Within GW (G0W0 from PBEsol), K₂CdH₄ (I4/mmm) is found to have a calculated band gap Eg of 2.36 eV. Within PBEsol, V2MoO8 (Cmm2) is found to have a calculated band gap Eg of 0.70 eV. Within HSE12s, NbTa₅Mo₆ (Immm) (at 9 GPa) is found to have a calculated band gap Eg of 0.00 eV. Within B1WC, AgAuGeO2 (C2/c) (on the lattice of AgAuSnO2) is found to have a calculated band gap Eg of 2.25 eV. Within r2SCANh+SOC, NaBaCdSb (F4̄3m) is found to have a calculated band gap Eg of 0.96 eV. CdSn₂O₂Br₂ (C2/m) was studied in HSE06, where its calculated band gap Eg equals 2.75 eV. Ag₂InSbSe₄ (Fmm2) was studied in HSE06, where its calculated band gap Eg equals 0.97 eV. UOsGa₅ (P4/mmm) (+3% biaxial strain in the (100) plane) was studied in PBEsol, where its calculated band gap Eg equals 0.00 eV.